Simulation summary

rocksalt cadmium sulfide
functional: B3LYP
theoretical band gap: 1.49 eV
lab value: CdS (phase not stated): band gap 2.43 eV (298 K, direct, bulk value)

CdCO in I2_12_12_1, #24, (001) biaxial strain, ε = +1%
functional: PBE
theoretical band gap: 0.19 eV